DFT results

Be3Mg5S6Se2 [P3m1, #156] was studied in HSE06, where its theoretical minimum direct band gap equals 3.582 eV.
Pt4AgTiCu4 [Pmmm, #47] (external pressure of 20 GPa) was studied in PBEsol, where its DOS near E_F (about ±0.2 eV) equals 0.474 states/eV per atom.
BaCaOS [P6_3mc, #186] was studied in r2SCAN, where its lowest zone-centre optic mode frequency (negative when imaginary) equals 50.06 cm-1, its direction-averaged optical dielectric constant equals 3.671, its long-wavelength refractive index n_∞ averaged over polarisation directions equals 1.916 and its extraordinary minus ordinary refractive index equals -0.009.
RhAl3 [P4/nmm, #129] was studied in PBEsol, where its DOS near E_F (about ±0.2 eV) equals 0.429 states/eV per atom, its Voigt–Reuss–Hill shear modulus equals 48.71 GPa, its Hill-averaged Young's modulus equals 128.3 GPa, its C11 equals 195.0 GPa, its C12 equals 62.10 GPa and its C13 equals 97.10 GPa.
TiNbRu3Al [Amm2, #38] was studied in PBEsol, where its DOS near E_F (about ±0.2 eV) equals 0.208 states/eV per atom, its Voigt–Reuss–Hill shear modulus equals 119.6 GPa, its Hill-averaged Young's modulus equals 307.7 GPa, its intraband plasma frequency ω_p (isotropic average) equals 3.376 eV, its directionally averaged resistivity–mean free path product equals 24.55 10⁻¹⁶ Ω m² and its ν_H equals 0.286.
Within HSE06, AlB3As4 [R3m] (at 20 GPa) is found to have a theoretical E_g of 0.0 eV.
Within CHGNet 0.3.0 (machine-learned potential), RbY2InS4 [P-6m2, #187] is found to have a volume per atom of 27 Å³/atom.
Be2Si2BiSb3 [C2, #5] was studied in PBEsol (remark: doubtful: the gap is so narrow that the bands may be inverted), where its reciprocal of the direction-averaged inverse hole effective mass equals 0.204 m_0.
Within HSE06, In3Al4SbAs6 [Cm] is found to have a formation energy of -0.5 eV atom⁻¹.
Within LDA, ScZr2ZnN [P4/mmm, #123] is found to have a lowest zone-centre optic mode frequency (negative when imaginary) of 128.8 cm-1.
Within PBEsol, Ga2Al5As5P2 [R3m, #160] is found to have a bulk modulus of 75 GPa.
CuAu-I ordered In0.5Ga0.5As [P-4m2, #115] was studied in HSE06, where its theoretical minimum direct band gap equals 0.665 eV. When In0.5Ga0.5As (alloy, F-43m) is measured, the band gap is 0.72 eV (polycrystal, 300 K, direct, n = 5e16 to 2.5e18 cm-3, photoconductivity).
HfVS2Te2 [P-6m2, #187] was studied in HSE06 (remark: doubtful: it includes the strain energy of another functional's geometry), where its formation energy equals -1.0 eV atom⁻¹.
W4NbC5 [Amm2, #38] was studied in HSE06, where its theoretical E_g equals 0.0 eV.
Within HSE06, Ti4AuSiC2 [P-6m2, #187] is found to have a volume per atom of 13 Å³/atom.
Cs2ZnF5 [P4/mmm, #123] ((001) plane strained biaxially by +2%) was studied in MACE-MPA-0 (machine-learned potential), where its volume per atom equals 26 Å³/atom.
Cs2MgI2Cl2 [I4/mmm, #139] was studied in PBEsol+D3(BJ), where its volume per atom equals 34 Å³/atom.
V4CrFe [P4/mmm, #123] (under biaxial strain of +2% in the (001) plane, other dimensions fixed) was studied in r2SCAN, where its lowest zone-centre optic mode frequency (negative when imaginary) equals 101.4 cm-1.
InGaBAlAs4 [Pm] (on the lattice of InGaBAlP4) was studied in HSE12s, where its theoretical E_g equals 0.7 eV.
MgZnO2 [P-4m2] (+2% uniaxial strain along [001], other dimensions held) was studied in B3LYP, where its theoretical E_g equals 4.0 eV. In the lab, Mg0.5Zn0.5O (alloy) shows a band gap of 4.5 eV (film).
SrPbF6 [Fm-3m, #225] was studied in PBEsol, where its static dielectric constant κ equals 5.
Cu2CdSiS4 [Pmn21] was studied in r2SCAN, where its formation energy equals -0.7 eV atom⁻¹.
Ba3HfZrSnO9 [P3m1, #156] was studied in HSE06, where its theoretical E_g equals 5.7 eV.
Within MS0, Ta2WNi [P4/mmm] is found to have a theoretical E_g of 0.0 eV.
Within HSE06, CaY2GeO6 [R-3, #148] is found to have a density of 5.101 g/cm3, an average nearest-neighbor distance of 2.010 Å, an a of 5.684 Å, a lattice constant c of 13.49 Å and a ⟨d_NN⟩ (Ca site, 6-fold coordination) of 2.300 Å.
AlBrI2 [Cm] was studied in RS-DDH, where its theoretical minimum direct band gap equals 4.497 eV.
Within PBEsol, CoPd8 [I4/mmm] is found to have a C13 of 176.3 GPa, a C33 of 257.8 GPa, a C44 of 103.2 GPa, a largest local spin magnetic moment μ_spin of 2.227 μB, a ν_H of 0.345 and a polycrystalline longitudinal elastic wave velocity v_l of 5.028 km/s.
Within r2SCAN, MgCd2PbSSe3 [Pm, #6] is found to have a theoretical E_g of 0.9 eV.
CsAgMgTe2 [I-4m2] (+3% uniaxial strain along [100], other dimensions held) was studied in r2SCAN+rVV10, where its E_strained − E_unstrained equals 4.603 meV/atom and its uniaxial stress (tension positive) equals 1.484 GPa.
Within r2SCAN+D3(BJ), ZrSe2 [R-3m, #166] (external pressure of 1 GPa) is found to have a volume per atom of 25 Å³/atom.
Within r2SCAN, TiGaSi [Cmcm] (at 6 GPa) is found to have a lowest zone-centre optic mode frequency (negative when imaginary) of 119.3 cm-1.
Within PBEsol, TaWPd6 [Cmmm, #65] is found to have a formation energy of -0.3 eV atom⁻¹.